DFT results

Calculations on an interstitial Sc atom in Si (charge +2, spin 1/2, about C3v symmetry, nucleus: Si with 4 Si at 2.36 Å, 4.53 Å from the atom with the most spin, mean of 3 alike) with DD-PBE0 on HSE06 geometries yield a N↑ − N↓ in the atom's Voronoi cell of 0.006 electrons.